Computed values

Formula  Case  Method  Remark  Desorption energy of the etching product [eV]
6-coordinate surface site on α-AlF3(01-12)  reaction Al(hfac)* + 2 F* → Al vacancy + AlF2(hfac)(g) at a top Al atom (originally bonded to 6 F), lateral cell area of 1.92 nm²  r2SCAN+rVV10  not checked against measurements  6.05
unmodified α-Al2O3(0001) surface  reaction AlCl3(NMe3)2* + 3 H* (on O) → Al vacancy holding 3 H + AlCl3(NMe3)2(g) at a top Al atom (originally bonded to 3 O), lateral cell area of 1.37 nm²  r2SCAN+rVV10  not checked against measurements; a state may be metastable  1.89
LaCl3 (10-10) surface  reaction La(NMe2)2* + Cl* → La vacancy + LaCl(NMe2)2(g) at a top La atom (originally bonded to 8 Cl), lateral cell area of 1.96 nm²  HSE06-D3(BJ)//r2SCAN+rVV10  not checked against measurements  4.74
HfO2(-111) (monoclinic, fluorinated surface, 18.3 F/nm²)  reaction Hf(NMe2)2* + 2 F* → Hf vacancy + HfF2(NMe2)2(g) at a top Hf atom (originally bonded to 6 F; already out on the surface, 6.3 Å from its lattice site), for a reconstructed variant of the surface, lateral cell area 1.31 nm²  RPBE//r2SCAN+rVV10  not checked against measurements; includes a rearrangement of the surface; the surface has many rebuilt forms, and lower ones may exist; the surface is metastable, as it has a lower form  0.11
CuI (110) surface  reaction Cu(CH3)* → Cu vacancy + Cu(CH3)(g) at a top Cu atom (originally bonded to 3 I), lateral cell area of 1.52 nm²  RPBE//r2SCAN+rVV10  not checked against measurements; includes a rearrangement of the surface; the vacancy's form may be peculiar to r2SCAN+rVV10  0.88
bare anatase TiO2(101)  reaction Ti(CF3COO)4* + 4 H* (on O) → Ti vacancy holding 4 H + Ti(CF3COO)4(g) at a top Ti atom (originally bonded to 5 O), lateral cell area of 1.55 nm²  rev-vdW-DF2//r2SCAN+rVV10  not checked against measurements; a state may be metastable; the last uptake includes an O atom's return to its site  3.65
sixfold-coordinated site on GaF3(01-12)  reaction Ga(C2H5)2* + F* → Ga vacancy + GaF(C2H5)2(g) at a top Ga atom (originally bonded to 6 F), lateral cell area of 2.01 nm²  r2SCAN+rVV10  not checked against measurements; a state may be metastable  2.83
m-HfO2(-111) chlorinated to 9.2 Cl per nm²  reaction Hf(CNCH3)2* + 4 Cl* → Hf vacancy + HfCl4(CNCH3)2(g) at a top Hf atom (originally bonded to 4 O and 3 Cl), lateral cell area of 1.31 nm²  RPBE//r2SCAN+rVV10  not checked against measurements; a state may be metastable; includes the strain of a crowded layer; may include a rearrangement of the surface  -1.04
β-ZrF4(100) with one added ZrF4 unit  reaction Zr(acnac)2* + 2 F* → ZrF2(acnac)2(g) (acnac = 4-iminopent-2-en-2-olate) at the added Zr atom (originally bonded to 6 F), 1.54 nm² cell  r2SCAN+rVV10  not checked against measurements  3.27
fluorinated bixbyite In2O3(111), with 3.4 F per nm²  reaction In(THF)* + 3 F* → In vacancy + InF3(THF)(g) at a top In atom (originally bonded to 3 O and 3 F), 1.78 nm² cell  RPBE//r2SCAN+rVV10  not checked against measurements; a state may be metastable  2.55
fluorinated β-Ga2O3(010), with 11.6 F per nm²  reaction Ga(THF)2* + 3 F* → Ga vacancy + GaF3(THF)2(g) at a top Ga atom (originally bonded to 3 F and 2 O), 1.37 nm² cell  ωB97M-V//r2SCAN+rVV10  not checked against measurements; a state may be metastable; the surface is metastable, as it has a lower form  4.59
ScF3(100) at its sixfold site  reaction ScBr* + 2 F* → Sc vacancy + ScF2Br(g) at a top Sc atom (originally bonded to 6 F), 1.62 nm² cell  rev-vdW-DF2//r2SCAN+rVV10  not checked against measurements; includes a rearrangement of the surface; the vacancy's form may be peculiar to r2SCAN+rVV10  4.40